tetragonal ordered PbTe0.5S0.5 (P4/mmm) | PBE | modulus of rigidity (Hill average) 25.84 GPa | Young's modulus (Voigt–Reuss–Hill average) 64.77 GPa | E_mix (ref. PbS and PbTe, both Fm-3m) 85.14 meV/atom | polycrystalline Poisson's ratio ν (Hill average) 0.253 | v_L (polycrystal) 3.222 km/s | shear sound speed (polycrystalline) 1.853 km/s
monoclinic Cu4Mn2SiGeS8 (Pm) | MACE-MPA-0 (machine-learned potential) | modulus of rigidity (Hill average) 25.13 GPa | Young's modulus (Voigt–Reuss–Hill average) 67.50 GPa | highest Gamma-point phonon wavenumber of the calculated cell 447.9 cm⁻¹ | E_mix (ref. Cu2MnGeS4 and Cu2MnSiS4, both Pmn21) 1.468 meV/atom | polycrystalline Poisson's ratio ν (Hill average) 0.343 | v_L (polycrystal) 5.180 km/s
monoclinic Ge3Sn2SiN8 (Pm) | MACE-MPA-0 (machine-learned potential) | modulus of rigidity (Hill average) 54.90 GPa | Young's modulus (Voigt–Reuss–Hill average) 147.8 GPa | highest Gamma-point phonon wavenumber of the calculated cell 805.0 cm⁻¹ | E_mix (ref. Ge3Si3N8 and Ge3Sn3N8, both Pm) 2.338 meV/atom
Na2HF (P4/mmm) | PBEsol | modulus of rigidity (Hill average) 25.52 GPa | Young's modulus (Voigt–Reuss–Hill average) 61.85 GPa | E_mix (ref. NaF and NaH, both Fm-3m) 8.507 meV/atom | polycrystalline Poisson's ratio ν (Hill average) 0.212 | v_L (polycrystal) 5.740 km/s | shear sound speed (polycrystalline) 3.471 km/s
orthorhombic ZrPtSi2 (Pmn2_1) | MACE-MPA-0 (machine-learned potential) | modulus of rigidity (Hill average) 44.48 GPa | Young's modulus (Voigt–Reuss–Hill average) 121.5 GPa | polycrystalline Poisson's ratio ν (Hill average) 0.366 | v_L (polycrystal) 4.817 km/s | shear sound speed (polycrystalline) 2.217 km/s | Debye temperature derived from elastic moduli 296.9 K
zinc-blende SiGe (F-43m) | PET-OMAD-S (machine-learned potential) | modulus of rigidity (Hill average) 46.46 GPa | Young's modulus (Voigt–Reuss–Hill average) 116.0 GPa | ΔH_mix from the Fd-3m end members Si and Ge 11.05 meV/atom | polycrystalline Poisson's ratio ν (Hill average) 0.248 | v_L (polycrystal) 5.928 km/s | shear sound speed (polycrystalline) 3.432 km/s
trigonal ZnCd2Mn3Te6 (P312) | SevenNet-l3i5 (machine-learned potential) (remark: not the ground state) | modulus of rigidity (Hill average) 7.02 GPa | Young's modulus (Voigt–Reuss–Hill average) 20.03 GPa | stiffness matrix element C11 60.59 GPa | stiffness matrix element C12 48.65 GPa | stiffness matrix element C13 33.53 GPa | stiffness matrix element C33 60.97 GPa
orthorhombic ordered AlP0.2As0.8 (Imm2) | PBE | modulus of rigidity (Hill average) 41.24 GPa | Young's modulus (Voigt–Reuss–Hill average) 103.5 GPa | polycrystalline Poisson's ratio ν (Hill average) 0.255 | Vickers hardness predicted by an empirical model 6.227 GPa | v_L (polycrystal) 6.099 km/s
monoclinic ordered In0.8Al0.2Sb (Cm) | PBEsol | modulus of rigidity (Hill average) 21.93 GPa | Young's modulus (Voigt–Reuss–Hill average) 56.48 GPa | polycrystalline Poisson's ratio ν (Hill average) 0.288 | Vickers hardness predicted by an empirical model 3.311 GPa | v_L (polycrystal) 3.679 km/s | shear sound speed (polycrystalline) 2.008 km/s
orthorhombic PdAuSn8 (C222) | PET-OMat-S (machine-learned potential) | modulus of rigidity (Hill average) 15.65 GPa | Young's modulus (Voigt–Reuss–Hill average) 42.51 GPa
rhombohedral Al2NP (R3m) | PBE | modulus of rigidity (Hill average) 54.84 GPa | Young's modulus (Voigt–Reuss–Hill average) 141.2 GPa | stiffness matrix element C11 181.9 GPa | stiffness matrix element C12 72.38 GPa | stiffness matrix element C13 57.49 GPa
monoclinic In4GaAlN6 (Cm) | MACE-MPA-0 (machine-learned potential) | modulus of rigidity (Hill average) 63.85 GPa | Young's modulus (Voigt–Reuss–Hill average) 164.3 GPa | polycrystalline Poisson's ratio ν (Hill average) 0.287 | Vickers hardness predicted by an empirical model 9.641 GPa | v_L (polycrystal) 5.862 km/s | shear sound speed (polycrystalline) 3.205 km/s
tetragonal GaAl4As4P (I-4) | GFN1-xTB (tight binding) | modulus of rigidity (Hill average) 30.81 GPa | Young's modulus (Voigt–Reuss–Hill average) 79.93 GPa | stiffness matrix element C11 99.62 GPa | stiffness matrix element C12 45.15 GPa | stiffness matrix element C13 52.20 GPa | stiffness matrix element C33 93.27 GPa
monoclinic TiMoAl6 (C2/m) | PET-OMAD-S (machine-learned potential) | modulus of rigidity (Hill average) 80.03 GPa | Young's modulus (Voigt–Reuss–Hill average) 197.0 GPa | polycrystalline Poisson's ratio ν (Hill average) 0.231 | v_L (polycrystal) 7.374 km/s | shear sound speed (polycrystalline) 4.363 km/s | Debye temperature derived from elastic moduli 582.2 K
tetragonal Mg2SiGeP4 (I-4) | PET-OMat-S (machine-learned potential) | modulus of rigidity (Hill average) 32.63 GPa | Young's modulus (Voigt–Reuss–Hill average) 84.15 GPa | highest Gamma-point phonon wavenumber of the calculated cell 450.1 cm⁻¹ | E_mix (ref. MgSiP2 and MgGeP2, both I-42d) -0.102 meV/atom | polycrystalline Poisson's ratio ν (Hill average) 0.290 | v_L (polycrystal) 6.521 km/s
Co3Ag (Pm-3m) | EAM (force field) | modulus of rigidity (Hill average) 52.99 GPa | Young's modulus (Voigt–Reuss–Hill average) 143.2 GPa | highest Gamma-point phonon wavenumber of the calculated cell 260.9 cm⁻¹ | polycrystalline Poisson's ratio ν (Hill average) 0.351 | v_L (polycrystal) 5.014 km/s | shear sound speed (polycrystalline) 2.404 km/s